DFT results

[derived from displacements and Berry phases for the dielectric response (r2SCAN+U)] ilmenite-type MnGeO3 (R-3, #148): wavenumber of the lowest infrared-active vibration = 205 cm-1
[Eliashberg theory (on r2SCAN's linear response, with PBEsol's spin-orbit correction)] TaNbCo (Fmmm, #69): r2SCAN electronic specific heat coefficient γ, including any spin-orbit correction = 9.20 mJ/(mol K²), anisotropic Migdal–Eliashberg critical temperature T_c (r²SCAN, SOC-corrected where applicable) = 2.5 K, EPC constant λ = 0.57, superconducting transition temperature from isotropic Eliashberg theory = 2.3 K, clean-limit λ_L (r2SCAN, SOC-corrected where applicable) = 74 nm, clean-limit coherence length = 105 nm